DFT results

* W3ReS4Se4 (space group Pmm2): HISS largest atomic spin magnetic moment 0.625 Bohr magnetons
* Ag2Al (space group P4/nmm), (110) surface, 8.1 Å film: r2SCAN+rVV10 WF 4.39 eV
* Rb2Pt3S4 (space group Fmmm), (110)-oriented surface, 11.0 Å film: optPBE-vdW WF 4.34 eV
* W2AgCuAl8 (space group P312), neutral aluminum vacancy (VAl) (next to 1 Ag, 8 Al, 1 Cu and 2 W), 36-atom cell: r2SCAN+SOC N(E) within ~0.4 eV of EF 0.485 states/eV per atom